Calculated properties

1. gaseous SiEt3Cl⁺, doublet, cation of: chlorotriethylsilane: ωB97X-D3(BJ) largest C-Si-Cl angle 114 degrees